First-principles data

La2Pt4SnZn3 [P-4m2] by DFT-r2SCAN => unscreened Drude plasma energy 3.60 eV, smallest eigenvalue of the unscreened plasma frequency tensor 2.47 eV, lowest bulk plasmon energy 12.09 eV, localised surface plasmon Q factor (−ε1/ε2) for 633 nm light 0.29, absorptance averaged over the solar spectrum in the opaque limit 38 %, daylight transmission at 10 nm thickness 33 %
Au4HfV [P4/mmm] by DFT-r2SCAN => magnetic moment per atom 0.00 μ_B/atom
CoMnTi [Imma] by DFT-r2SCAN => reflectivity (450 nm) 55 %, reflectivity (550 nm) 59 %, reflectivity (633 nm) 61 %, reflectivity (650 nm) 61 %
PuPtIn [P-62m] by DFT-r2SCAN => magnetic moment per atom 0.00 μ_B/atom
Na3VO4·3H2O [R3] by GW (G₀W₀@r2SCAN) => calculated band gap 7.11 eV
Sc12Fe6Sn [Im-3] by r2SCAN + SOC => Fe orbital moment for magnetization along the a axis 0.037 μ_B
BaGa2InSn [Imm2] by DFT-r2SCAN => plasma frequency 4.48 eV, RMS Fermi velocity 9.50 ×10⁵ m/s, ρ0 × λ 25.4 ×10⁻¹⁶ Ω m², lowest free-carrier plasma energy 1.82 eV, ωp,max 5.38 eV, resistivity × MFP along the best axis 17.9 ×10⁻¹⁶ Ω m²
Pd4Pt5In4 [I4/m] by DFT-r2SCAN => C11 216 GPa, C12 151 GPa, C13 153 GPa, C33 221 GPa, C44 62.6 GPa, C66 52.3 GPa
AlBaSn3 [I4mm] by DFT-r2SCAN => DOS at the Fermi level 0.35 per eV per atom
C16H11N2OP [P-1] by DFT-r2SCAN => bandgap (r2SCAN, SOC not included) 3.00 eV
CaMg30O32Zn [P4/mmm] by DFT-r2SCAN => electron DOS effective mass 0.37 m_e, conduction-band effective DOS at 300 K 5.7e+18 per cm³, energy difference between the first and second conduction bands 2.23 eV, hole effective mass 5.1 m_e, hole DOS effective mass 5.1 m_e, Nv at 300 K 2.9e+20 per cm³
Au6InSr2 [P-3m1] by DFT-r2SCAN => ρλ product along the least favorable axis 28.2 ×10⁻¹⁶ Ω m²